Computed values

AlIn₆GaN₈ (P3m1) by DFT-PBEsol => ΔE_f -0.18 eV atom⁻¹
Ba2SrNBi (P4/mmm) by optPBE-vdW (remark: without LO-TO splitting) => highest-frequency Γ mode without LO–TO splitting 134 cm⁻¹